## Rb2Au2ZrTe4 (C222)
r²SCAN+rVV10 results
hole mass (along b): 0.41 m_e
hole mass (along a): 1.1 m_e
hole mass (along c): 2.7 m_e

## ZrTa3Ni2 (Fmm2)
r²SCAN results
interband ε2 (3 eV): 17
interband ε2 (5 eV): 11

## scandium tungsten silicide ScWSi (Pnma, no. 62)
r²SCAN results
energy of formation: -0.57 eV per atom

## potassium arsenite (Pbcm, no. 57)
r²SCAN results
elastic constant (C44): 28.0 GPa
elastic constant (C55): 7.6 GPa
elastic constant (C66): 6.6 GPa

## sodium hafnium tin telluride Na2Hf2SnTe6 (C2/m, no. 12)
r²SCAN+rVV10 results
nearest neighbours (Hf–Te): 2.90 Å
nearest neighbours (Sn–Te): 3.10 Å
nearest neighbours (Na–Te): 3.18 Å

## strontium copper silver germanide Sr2Cu4AgGe3 (P-4m2, no. 115)
r²SCAN results
volume: 18.7 Å³ per atom

## NpMn2 (Fd-3m)
r²SCAN results
field gradient Vzz (Np): 0.00 ×10²¹ V/m²
field gradient Vzz (Mn): -4.07 ×10²¹ V/m²
field gradient's asymmetry (Mn): 0.00
quadrupole coupling size (Mn): 32.5 MHz
highest NQR line (Mn): 9.74 MHz

## chalcopyrite zinc tin nitride (I-42d, no. 122)
r²SCAN results
hole mass (in the ab plane): 0.99 m_e
hole mass (along c): 0.99 m_e

## HfIrPtZn intermetallic (F-43m, no. 216)
r²SCAN results
interband ε2 (0.5 eV): 88
interband ε2 (0.75 eV): 35
interband ε2 (1 eV): 35
interband ε2 (1.25 eV): 19
interband ε2 (1.5 eV): 15
interband ε2 (2 eV): 11

## AgAuTeSe3 (P21/m, no. 11)
HSE06 results
calculated least direct gap: 1.04 eV
calculated band gap with spin-orbit coupling: 0.27 eV
calculated least direct gap with spin-orbit coupling: 1.06 eV

## IrAsS (Pmn21, no. 31)
r²SCAN results
quadrupole coupling size (S): 10.5 MHz
highest NQR line (S): 5.74 MHz

## C9H8N2 (Pc)
r²SCAN+rVV10 shifted to the HSE06 gap results
refractive index at 589 nm (nearly perpendicular to the ab plane): 1.61
refractive index at 589 nm (at 5° from a): 1.94
refractive index at 589 nm (along b): 1.95